DFT results

## ordered Ta0.2Nb0.8P (P-6m2), -2% (0001) biaxial strain
GGA-PBEsol results
unit-cell parameter a: 3.222 Å
lattice parameter c: 16.88 Å
crystal density: 7.742 g/cm^3
average nearest-neighbor distance: 2.511 Å
smallest first-neighbour distance of niobium: 2.509 Å
longest Nb bond length in the first coordination shell: 2.512 Å